AMSET without the carriers' screening of phonons (r2SCAN's bands fitted to HSE06's, with spin-orbit coupling) gives MgCdSe2 [Pna21] (temperature: 300, bands: hse06, carriers: holes, doping: 19) an AMSET-predicted Seebeck coefficient α at n_h = 10¹⁹ cm⁻³ and T = 300 K of 348 uV/K, an AMSET-calculated p-type power factor maximized over carrier concentration at 300 K of 3.7 μW/(cm K²), a (S²σ)_max for hole doping along the highest-PF axis (AMSET, T = 300 K) of 3.8 μW/(cm K²), a ratio of the maximum p-type power factor along the best axis to the worst-axis power factor at the same carrier concentration (AMSET, 300 K) of 1.1 and a ZT_max (p-type, T = 300 K, κ_ph assumed) of 0.10.
AMSET without the carriers' screening of phonons (r2SCAN's bands fitted to HSE06's, with spin-orbit coupling) predicts that SbSiTe3 [R-3] (temperature: 300, bands: hse06, carriers: holes, doping: 19) has an AMSET-predicted Seebeck coefficient α at n_h = 10¹⁹ cm⁻³ and T = 300 K of 267 uV/K, an AMSET-calculated p-type power factor maximized over carrier concentration at 300 K of 9.6 μW/(cm K²), a (S²σ)_max for hole doping along the highest-PF axis (AMSET, T = 300 K) of 10.6 μW/(cm K²), a ratio of the maximum p-type power factor along the best axis to the worst-axis power factor at the same carrier concentration (AMSET, 300 K) of 1.3 and a ZT_max (p-type, T = 300 K, κ_ph assumed) of 0.21.
AMSET (r2SCAN's bands fitted to HSE06's, with spin-orbit coupling) predicts that chalcopyrite MgGeP2 (temperature: 300, bands: hse06, carriers: holes, doping: 19) has an AMSET-predicted Seebeck coefficient α at n_h = 10¹⁹ cm⁻³ and T = 300 K of 212 uV/K, an AMSET-calculated p-type power factor maximized over carrier concentration at 300 K of 17.3 μW/(cm K²), a (S²σ)_max for hole doping along the highest-PF axis (AMSET, T = 300 K) of 18.5 μW/(cm K²), a ratio of the maximum p-type power factor along the best axis to the worst-axis power factor at the same carrier concentration (AMSET, 300 K) of 1.2 and a ZT_max (p-type, T = 300 K, κ_ph assumed) of 0.26.
AMSET in r2SCAN with spin-orbit coupling predicts that B3 BeS (temperature: 300, carriers: holes, doping: 19) has an AMSET-predicted Seebeck coefficient α at n_h = 10¹⁹ cm⁻³ and T = 300 K of 357 uV/K.